We ran r²SCAN on an O vacancy with added 2 F near the interface of orthorhombic Hf0.5Zr0.5O2(100) on amorphous SiO2 (1.9 Å into the amorphous SiO2 from interface 1) (remark: one site in one model; the defect moves or rebonds away from this site; a nearby site is lower; a lower state of another sort isn't counted; not checked against measurements) and found that its binding energy (positive if bound) relative to 2 free F atoms (Fermi level at the VBM of orthorhombic Hf0.5Zr0.5O2) is 6.73 eV.

When a complex of one nitrogen vacancy and 2 fluorine atoms near the interface of SiO2 on the polar surfaces of GaN (1.3 Å into the GaN from interface 1, the Ga face, (0001), of GaN against SiO2) is calculated with HISS (remark: one site in one model; the defect moves or rebonds away from this site; not checked against measurements), the binding energy (positive if bound) relative to 2 free F atoms (charge +1 before and after) is 9.25 eV.

We ran r²SCAN on an O vacancy with added 2 F near the interface of Al2O3 on As-terminated GaAs(001) (1.8 Å into the amorphous Al2O3 from interface 1, the upper As-terminated (001) face of GaAs against Al2O3) (remark: one site in one model; not checked against measurements) and found that its binding energy (positive if bound) relative to 2 free F atoms (charge 0 before and after) is 11.92 eV, its binding energy (positive if bound) relative to 2 free F atoms (Fermi level at the VBM of GaAs) is 11.92 eV, its binding energy (positive if bound) relative to 2 free F atoms (Fermi level at mid-gap of GaAs) is 11.92 eV and its binding energy (positive if bound) relative to 2 free F atoms (Fermi level at the CBM of GaAs) is 11.92 eV.

When a V_S–2F complex near the a-HfO2/monolayer MoS2 interface (1.5 Å into the monolayer MoS2 from interface 1) is calculated with HISS (remark: one site in one model; includes a wider rearrangement of the stack; not checked against measurements), the binding energy (positive if bound) relative to 2 free F atoms (charge +1 before and after) is 7.32 eV.